Calculated properties

## Al(CH₃)₃Cl on Rh(211)
rev-vdW-DF2 results
remark: a pose with a barely broken bond is lower; some starts fell apart, so it may be short-lived
shortest bond from adsorbate C to surface Rh: 2.43 Å
shortest bond from adsorbate Cl to surface Rh: 2.40 Å
longest Al-C bond length within the adsorbate: 2.06 Å
Al-Cl bond length within the adsorbate: 2.34 Å

## CH2CNCH2 adsorbed on Al/Rh-terminated RhAl(110)
rev-vdW-DF2 results
shortest bond from adsorbate C to surface Rh: 2.21 Å
shortest bond from adsorbate C to surface Al: 1.97 Å
shortest bond from adsorbate N to surface Al: 1.93 Å
shortest bond from adsorbate N to surface Rh: 2.25 Å
C-H bond length within the adsorbate: 1.09 Å
C-C bond length within the adsorbate: 1.40 Å